Simulation summary

D019 GaMn3 (P63/mmc) by DFT (r2SCAN) -> enthalpy of formation -0.15 eV per atom
trigonal BiF6KTl (P31c) by DFT (r2SCAN) -> enthalpy of formation -2.52 eV per atom
monoclinic MoN4SrZn2 (Pc) by DFT (r2SCAN) -> enthalpy of formation -0.57 eV per atom
orthorhombic BOTi3 (Cmcm) by DFT (r2SCAN) -> enthalpy of formation -1.49 eV per atom
orthorhombic CrGeTm (Pnma) by DFT (r2SCAN) -> enthalpy of formation -0.63 eV per atom
triclinic MoO6SbSc (P-1) by DFT (r2SCAN) -> enthalpy of formation -2.41 eV per atom
tetragonal CoGaMn2 (P42/mnm) by DFT (r2SCAN) -> enthalpy of formation -0.20 eV per atom
monoclinic F2Ge4S7 (C2) by r²SCAN+rVV10 -> enthalpy of formation -0.80 eV per atom
tetragonal AgI (P-421m) by r²SCAN+rVV10 -> enthalpy of formation -0.24 eV per atom [experiment: AgI (hexagonal, P63mc): formation enthalpy -0.321 eV/atom (298 K)]
monoclinic Bi2HfMnS6 (C2/m) by r²SCAN+rVV10 -> enthalpy of formation -0.97 eV per atom
orthorhombic AlCo2Cu2Y (Cmmm) by DFT-PBEsol -> enthalpy of formation -0.26 eV per atom
monoclinic P2Ru2Se (P21) by r²SCAN+rVV10 -> enthalpy of formation -0.64 eV per atom
Heusler Co2MnTi by DFT (r2SCAN) -> enthalpy of formation -0.38 eV per atom
orthorhombic O2Se (Pbcm), without spin polarization by r²SCAN+rVV10 -> enthalpy of formation -0.72 eV per atom [experiment: O2Se (P42/mbc): formation enthalpy -230 kJ/mol (298 K)]
monoclinic NO4Ta3 (C2/m) by DFT (r2SCAN) -> enthalpy of formation -2.18 eV per atom
triclinic O6RuSi (P-1) by r²SCAN+rVV10 -> enthalpy of formation -1.56 eV per atom